First-principles data

hydroxylated m-HfO2(-111) with 2.3 terminal OH, 2.3 bridging OH and 2.3 H2O per nm², surface Hf atom (bonded to 6 O, and to F of the adsorbate; 2.7 Å below the adsorbate-free surface's top heavy atom; one of 2 alike) beside reacted hexafluorobutadiene (split into F (on Hf) and C4F5 (on O)), adsorbate coverage of 0.76 per nm² / r2SCAN ΔSCF on r2SCAN+rVV10 geometries (remark: its lab check passed, but had no case like this; other products may be lower; less sure for a transition metal in a compound) / core-level Hf 4f7/2 binding-energy shift (relative to the substrate's own line): 0.11 eV / initial-state part of the Hf 4f7/2 shift (relative to the substrate's own line): -0.01 eV / final-state (screening) part of the Hf 4f7/2 shift (relative to the substrate's own line): 0.12 eV
β-Si3N4(0001) with 6.0 NH2 and 6.0 NH per nm², Hf atom (in a molecule with no bond to the surface; bonded to 4 N) of intact adsorbed Hf(NEtMe)4, coverage 0.67 per nm² / PBEsol ΔSCF on r2SCAN+rVV10 geometries (remark: not checked against measurements; less sure for a transition metal in a compound) / core-level Hf 4f7/2 binding-energy shift (relative to Hf bonded to 4 N in gaseous Hf(NEtMe)4): -0.50 eV
pristine β-Ga2O3(010), Hf atom (bonded to 4 N, and to 2 O of the surface) of intact adsorbed Hf(NMe2)4, adsorbate coverage of 0.73 per nm² / PBEsol ΔSCF on r2SCAN+rVV10 geometries (remark: not checked against measurements; the surface is metastable, as it has a lower form; partly dissociated, with a bond stretched by over 18%; a bond of the surface opens; less sure for a transition metal in a compound) / core-level Hf 4f7/2 binding-energy shift (relative to Hf bonded to 4 N in gaseous Hf(NMe2)4): 2.02 eV
Si0.5Ge0.5(100)-(2×1) with the dangling bond of every dimer atom saturated by one Cl, Hf atom (bonded to 4 N, and to Cl of the surface) of intact adsorbed Hf(NMe2)4, adsorbate coverage of 0.82 per nm² / r2SCAN ΔSCF on r2SCAN+rVV10 geometries (remark: not checked against measurements; one random arrangement of the alloy; at best metastable, as a reacted form is lower; less sure for a transition metal in a compound) / core-level Hf 4f7/2 binding-energy shift (relative to Hf bonded to 4 N in gaseous Hf(NMe2)4): 0.90 eV / initial-state part of the Hf 4f7/2 shift (relative to Hf bonded to 4 N in gaseous Hf(NMe2)4): 2.11 eV / final-state (screening) part of the Hf 4f7/2 shift (relative to Hf bonded to 4 N in gaseous Hf(NMe2)4): -1.21 eV